At the optB88-vdW//r2SCAN+rVV10 level, the reaction [C6H6N]* + Ru(cymene)(chd) → [C6H6N]Ru(cymene)* + chd (Ru(cymene)(chd) = (1,3-cyclohexadiene)(p-cymene)ruthenium) at a full inhibitor layer of aniline (bound by aniline → C6H6N* + ½ H2; 4.5 per nm²), less one molecule per cell, on clean (100)-oriented TiN surface (simulation cell cross-section 1.78 nm²) (remark: not checked against measurements; a spectator ligand has slipped on or left its metal; an unconfirmed saddle; its electronic state is in doubt) shows an activation energy from the adsorbed state of 2.65 eV.

According to transition-state theory on r2SCAN+rVV10, the reaction F* + Hf(MeCp)2Me(OMe) → Me* + Hf(MeCp)2F(OMe) (Hf(MeCp)2Me(OMe) = methoxo(methyl)bis(methylcyclopentadienyl)hafnium) on amorphous HfO2 with a surface F density of 6.7 nm⁻² (1.19 nm² periodic slab, gas held at 10 Pa) (remark: this method missed its lab check on sticking probabilities; a lower path may exist; one patch of a glass that a learned potential made; the slab has a lower form; with estimated vibrations) has a log10 of the prefactor of the reaction from the adsorbed state in s⁻¹ at 250 °C of 14.2 and a decadic logarithm of the rate coefficient in s⁻¹ for reaction out of the adsorbed state at 250 °C of -1.3.

According to transition-state theory on optB88-vdW//r2SCAN+rVV10, the reaction C4H9S* + NH3 → BuSH + NH2* at a full inhibitor layer of butanethiol (bound by BuSH → C4H9S* + ½ H2; 6.1 per nm²) on bare W(110) (1.48 nm² cell, gas at 10 Pa) (remark: r2SCAN+rVV10 missed its lab check on layers' densities and losses; includes a rearrangement of the surface) has an activation energy for reaction out of the adsorbed state from the Arrhenius equation at 250 °C of 1.21 eV and a decadic logarithm of the rate coefficient in s⁻¹ for reaction out of the adsorbed state at 250 °C of 1.5.

At the r2SCAN+rVV10 level, the reaction [C6H6O3P]* + Ru(tmm)(CO)3 → [C6H6O3P]Ru(tmm)(CO)2* + CO (Ru(tmm)(CO)3 = tricarbonyl(trimethylenemethane)ruthenium) at a full inhibitor layer of phenylphosphonic acid (bound by PhPO3H2 + OH* → PC6H6O3* + H2O; 3.4 per nm²), less one molecule per cell, on a-SiO2 slab with 4.1 surface OH per nm² (simulation cell cross-section 1.45 nm²) (remark: an unconfirmed saddle; one patch of a glass that a learned potential made; the slab has a lower form) shows a d(Ru–O) of the reacting pair at the TS of 2.58 angstrom and a d(Ru–C) of the reacting pair at the TS of 2.59 angstrom.